With DFT-r2SCAN, we obtain for the point defect In_Hf (q = 0) in HfAuIn (I4/mmm) (30 atoms per supercell) a DOS near EF (about ±0.4 eV) of 0.346 states/eV per atom.
With DFT-HSE06, we obtain for K4AgCl5 (I4) a computed minimum direct band gap of 4.763 eV.
With DFT-PBEsol, we obtain for Ta substituting for Ca in Ca2GdO3 (C2/m) (1 in 8) an energy of substitution of 3.6 eV.
Calculations on Pb3O4 (P42/mbc) with N12 (remark: doubtful: it includes the strain energy of another functional's geometry) yield a formation enthalpy of -1.0 eV atom⁻¹. As measured, it has a formation enthalpy of -718.4 kJ/mol (298.15 K).